## ScPtPdIn (F-43m), -3.6% biaxial strain in the (111) plane, other dimensions held
HSE06 hybrid DFT results
lowest optical phonon at the zone centre (negative if imaginary): 92.56 cm⁻¹

## V3Cr (P4/mmm, tetragonal)
SevenNet-l3i5 (machine-learned potential) results
lowest optical phonon at the zone centre (negative if imaginary): 151.6 cm⁻¹

## Li2CaI4 (Cmmm, orthorhombic)
PET-OMAD-S+D3(BJ) (machine-learned potential) results
lowest optical phonon at the zone centre (negative if imaginary): 45.84 cm⁻¹

## WZ aluminum arsenide, P = 4 GPa
r2SCAN meta-GGA results
lowest optical phonon at the zone centre (negative if imaginary): 71.31 cm⁻¹
mean lattice thermal conductivity at 300 K: 87.35 W/(m K)
lattice thermal conductivity across the c axis at 300 K: 87.73 W/(m K)
lattice thermal conductivity along the c axis at 300 K: 86.60 W/(m K)
mean lattice thermal conductivity at 300 K with a single isotope of each element: 87.35 W/(m K)
lab value: AlAs (zincblende, F-43m) at ambient pressure: thermal conductivity = 91 W/(m K) (298 K), thermal conductivity = 80 W/(m K)

## SrCu5 (F-43m, cubic)
PET-OMAD-S (machine-learned potential) results
lowest optical phonon at the zone centre (negative if imaginary): 70.53 cm⁻¹

## HfSn2O6 (P-31m, trigonal), +2.4% strain along [0001], no Poisson relaxation
r2SCAN meta-GGA results
lowest optical phonon at the zone centre (negative if imaginary): 108.3 cm⁻¹
mean electronic relative permittivity: 4.235
long-wavelength refractive index (mean over directions): 2.058

## Cs2Na3LiBiAs (Pm)
PET-OMat-S (machine-learned potential) results
lowest optical phonon at the zone centre (negative if imaginary): 26.84 cm⁻¹

## PtTe (R-3m)
HSE06+D3(BJ) results
lowest optical phonon at the zone centre (negative if imaginary): 98.84 cm⁻¹